Computed values

Compound & Symmetry & System & Method & Resistivity ρ at 300 K [micro-ohm cm] & observed \\
\hline
hcp zinc & P6_3/mmc & P = 15 GPa & PBEsol & 3.2 & Zn (P63/mmc) at ambient pressure: resistivity 5.75 μΩ cm (273 K, trace Fe) \\
TiTaC2 & R3m & - & PBEsol & 20.7 & - \\
fluorite-type cobalt disilicide & Fm-3m & P = 10 GPa & r2SCAN & 7.7 & CoSi2 (Fm-3m) at ambient pressure: resistivity 17.25 μΩ cm \\
hexagonal close-packed lutetium & - & - & PBEsol & 38.6 & resistivity 56 μΩ cm \\
HfIr3 & Pm-3m & - & r2SCAN & 10.8 & - \\
L12 Ga3Sc & - & (111)-plane biaxial strain: -2.25%, cell clamped out of plane & PBEsol & 10.4 & - \\
γ-titanium aluminide & P4/mmm & P = 15 GPa & r2SCAN & 14.0 & TiAl (phase not stated) at ambient pressure: resistivity 48.5 μΩ cm (fused sample) \\
Hf2CP & R-3m & - & PBEsol & 18.8 & - \\
WC-type molybdenum phosphide & - & +3% (10-10) biaxial strain & PBEsol & 12.8 & - \\
AuIn2 & Fm-3m & - & PBEsol & 7.7 & resistivity 6.3 μΩ cm (273 K) \\
B2 ScMg & - & - & r2SCAN & 21.9 & - \\
gamma-molybdenum monocarbide & P-6m2 & - & PBEsol & 7.6 & MoC (hexagonal): resistivity 50 μΩ cm \\